Computed values

DFT (PBEsol) predicts that BaTl2Se2O8 in R-3m, #166 has a volume of 16.7 Å³/atom.
AM05 predicts that Sc5Sb4Te in I4/m, #87 has a volume of 24.5 Å³/atom.